Calculated properties

DFT-PBE run on (0001) AuMg3 surface (#194), film 8.5 angstroms in thickness finished: vacuum work function = 3.21 eV
DFT (LDA) run on HfNbO4 (Pmmn), (010) surface, 3.6 Å film finished: vacuum work function = 3.78 eV
DFT (LDA) run on (11-20) CuNi surface (#187), film 6.2 angstroms in thickness finished: vacuum work function = 4.91 eV
PBE+D3(BJ) run on ReMo3S5Te3 (#8), 2D sheet, N = 2 layers (remark: doubtful) finished: vacuum work function = 4.70 eV